Calculated properties

Li1 Mn1 Pd14 S16 (Cm) | r2SCAN | atomic volume 17.4 Å^3/atom
B2 Rh1 Ru1 (P-6m2) | r2SCAN | atomic volume 10.1 Å^3/atom